First-principles data

(101)-oriented Ba3Bi4KO12 surface (Pmm2); r2SCAN; surface energy: 0.75 J/m2